First-principles data

With r2SCAN meta-GGA, we obtain for SrCoGa6 (P4/mmm) a quadrupole coupling size (Co) of 6.79 MHz and a highest NQR line (Co) of 1.45 MHz.

Calculations on Ag2HgSnSe3S (Cm) with r²SCAN+rVV10 yield a quadrupole coupling size (S) of 18.0 MHz and a highest NQR line (S) of 9.35 MHz.

With r²SCAN+U, we obtain for Br₆Ce₂Na (No. 162) a quadrupole coupling size (Br) of 67.4 MHz and a highest NQR line (Br) of 34.4 MHz.

Calculations on As₂CrHf (No. 164) with r2SCAN meta-GGA yield a quadrupole coupling size (Cr) of 5.57 MHz, a highest NQR line (Cr) of 2.79 MHz, a field gradient Vzz (As) of 1.36 ×10²¹ V/m², a field gradient's asymmetry (As) of 0.00, a quadrupole coupling size (As) of 10.2 MHz and a highest NQR line (As) of 5.10 MHz.

With r2SCAN meta-GGA, we obtain for BaCaF₈Hg₂ (No. 119) a quadrupole coupling size (Ca) of 0.805 MHz, a highest NQR line (Ca) of 0.172 MHz, a field gradient Vzz (F) of -4.52 ×10²¹ V/m² and a field gradient's asymmetry (F) of 0.68.

Calculations on MgTiZr (No. 63) with r2SCAN meta-GGA yield a quadrupole coupling size (Zr) of 8.69 MHz, a highest NQR line (Zr) of 2.45 MHz, a field gradient Vzz (Ti) of -0.21 ×10²¹ V/m², a field gradient's asymmetry (Ti) of 0.79, a quadrupole coupling size (Ti) of 1.27 MHz and a highest NQR line (Ti) of 0.253 MHz.

With r2SCAN meta-GGA, we obtain for Cu₂La₈Pd (No. 12) a quadrupole coupling size (Cu) of 16.2 MHz and a highest NQR line (Cu) of 9.33 MHz.

With r2SCAN meta-GGA, we obtain for TiMoGe4 (C2/m) a quadrupole coupling size (Mo) of 1.03 MHz and a highest NQR line (Mo) of 0.304 MHz.

Calculations on Al₄Au₃Sr (No. 123) with r2SCAN meta-GGA yield a quadrupole coupling size (Al) of 3.12 MHz and a highest NQR line (Al) of 0.928 MHz.

Calculations on CrO₆TaTi (No. 163) with r²SCAN+U yield a quadrupole coupling size (Ti) of 9.76 MHz, a highest NQR line (Ti) of 2.09 MHz, a field gradient Vzz (Ta) of 16.1 ×10²¹ V/m², a field gradient's asymmetry (Ta) of 0.00, a quadrupole coupling size (Ta) of 1238 MHz and a highest NQR line (Ta) of 265 MHz.

Calculations on Mg2InGa5 (Pbam) with r2SCAN meta-GGA yield a quadrupole coupling size (In) of 65.9 MHz and a highest NQR line (In) of 10.8 MHz.

Calculations on Cl₆Cs₂HSb (No. 8) with r²SCAN+rVV10 yield a quadrupole coupling size (Sb) of 131 MHz, a highest NQR line (Sb) of 37.1 MHz, a field gradient Vzz (H) of 0.68 ×10²¹ V/m², a field gradient's asymmetry (H) of 0.00, a quadrupole coupling size (H) of 0.047 MHz and a highest NQR line (H) of 0.035 MHz.